DFT results

formula; symmetry; case; functional; remark; result
uncovered (111) face of iridium; -; band of the symmetric Pt-C stretch of CH3 bonded to Pt (one mode per cell) at the reacting site after the step Pt(MeCp)Me3 → C9H15Pt* + H* (Pt(MeCp)Me3 dissociates at a C-H bond of the ring's methyl), 1.0 nm² cell; PBEsol; "such values missed their lab check in r2SCAN+rVV10; the product may have lower forms"; harmonic wavenumber 565 1/cm
otherwise H-terminated Si(111); -; band of the antisymmetric Ge-H stretch of GeH3 bonded to Si (4 modes per cell) at the reacting site after the step Ge2H6(g) → GeH3* + GeH3* (at two neighbouring top atoms (bare Si and bare Si)), 1.2 nm² cell; r²SCAN+rVV10; the product may have lower forms; "intensity-weighted mean harmonic frequency 2141 1/cm; Morse estimate of the anharmonic vibrational wave number 2064 1/cm; harmonic wavenumber after deuteration (H → D) 1526 1/cm"
aminated m-HfO2(001) carrying 3.8 μ2-NH2 and 3.8 μ2-OH per nm²; -; band of the Hf-N stretch of NH2 bonded to two Hf (one mode per cell) at the reacting site after the step N-H* + MoO2Cl2 → N-MoO2Cl* + HCl, 1.1 nm² cell; PBEsol; "such values missed their lab check in r2SCAN+rVV10; the product may have lower forms; less sure, as it couples to atoms that were held"; harmonic wavenumber 487 1/cm
gallium arsenide; -; Mg–N complex (Mg_Ga–N_As), charge -1, C3v symmetry, local vibrational mode: the 3rd highest of 3; RPBE at r²SCAN's lattice; -; vibrational wavenumber in the harmonic approximation using a cell with 64 sites and a single k point 313 1/cm
α-cristobalite SiO2(101) with 4.9 single silanols per nm²; -; band of the bend of OH bonded to Hf (2 modes per cell) at the reacting site before the step Hf-O-H* + Hf(NMe2)4 → Hf-O-Hf(NMe2)3* + HNMe2 (earlier: HfCl4 binds at O-H and loses Cl as HCl, then H2O replaces the grafted group's Cl with OH, releasing HCl (three times)), 1.6 nm² cell; PBEsol; "such values missed their lab check in r2SCAN+rVV10; less sure, as it couples to atoms that were held"; intensity-weighted mean harmonic frequency 647 1/cm
a-InGaZnO4 surface at a coverage of 6.9 OH/nm²; -; band of the O-H stretch of hydrogen-bonded OH bonded to In and Zn (one mode per cell) at the reacting site before the step O-H* + AlMe3 → O-AlMe2* + CH4, 1.2 nm² cell; rev-vdW-DF2; "such values missed their lab check in r2SCAN+rVV10; one small patch, and a learned potential made the glass"; harmonic wavenumber 3482 1/cm
zinc-blende GaP; F-43m; P on Ga's site, charge +1, Td symmetry, local vibrational mode: the highest of 2, mostly of atoms other than the defect's P, in a phonon gap; r2SCAN; "its lab check passed, but had no case like this; the cell may be too small"; "harmonic wavenumber 291 1/cm; vibrational wavenumber in the harmonic approximation using a cell with 64 sites and a single k point 278 1/cm"
uncovered (0001) face of ruthenium; -; "band of the antisymmetric C-H stretch of CH2 bonded to C and Zn (mixed with the antisymmetric C-H stretch of CH3 bonded to C; one mode per cell) at the reacting site after the step ZnEt2 → ZnEt* + Et*, 1.0 nm² cell"; r²SCAN+rVV10; "such values missed their lab check in r2SCAN+rVV10; the product may have lower forms"; "harmonic wavenumber 3068 1/cm; Morse estimate of the anharmonic vibrational wave number 2935 1/cm; harmonic wavenumber after deuteration (H → D) 2270 1/cm"
wurtzite AlN; P63mc; Sc on Al's site next to interstitial N, charge -3, Cs symmetry, local vibrational mode: the highest of 3, mostly of atoms other than the defect's N; PBEsol at r²SCAN's lattice; -; vibrational wavenumber in the harmonic approximation using a cell with 72 sites and a single k point 1045 1/cm
bixbyite indium oxide; -; F interstitial defect (F_i), charge 0, C1 symmetry, local vibrational mode: the highest of 2, mostly of atoms other than the defect's F; r2SCAN; its lab check passed, but had no case like this; "harmonic wavenumber 671 1/cm; harmonic vibrational frequency with ¹⁸O substituted for ¹⁶O at an O site 2.47 Å from the defect F atom 650 1/cm"
hydroxylated hexagonal La2O3(0001), with 10.0 OH per nm²; -; "band of the bend of OH bonded to two La (mixed with the bend of OH bonded to three La; the 2nd highest in wavenumber of 3 such; one mode per cell) at the reacting site before the step O-H* + HfCl4 → O-HfCl3* + HCl, 1.2 nm² cell"; rev-vdW-DF2; "such values missed their lab check in r2SCAN+rVV10; one of several forms of this termination"; harmonic wavenumber 631 1/cm
gallium nitride; -; Ca–F complex (Ca_Ga–F_i), charge -2, Cs symmetry, local vibrational mode: the highest of 8 found about its light atoms, mostly of atoms other than the defect's F; HSE06 at r²SCAN's lattice; further local modes may be missing; harmonic wavenumber 821 1/cm